Q: What does HSE06 hybrid DFT give for the (100) surface of MgBa₂As₂ (space group Cmc2₁) (t_film = 6.8 Å)?
A: The calculated direct gap Eg,dir is 0.672 eV.

Q: What does HSE06 hybrid DFT give for the (100) surface of Sr₂SbBr (space group I4₁/amd) (t_film = 9.7 Å)?
A: The E_vac − E_VBM is 3.81 eV.

Q: What does DFT (PBEsol) give for CoIrNb (space group P6₃/mmc)?
A: The bulk elastic modulus is 292 GPa.

Task: estimate the r2SCAN+D3(BJ) result for a neutral Li interstitial in Rb2KTlI4 (space group P2/m) (32-atom cell).
Answer: calculated widest gap in the density of states around EF 2.726 eV and calculated energy separation between the highest filled and lowest empty states 1.025 eV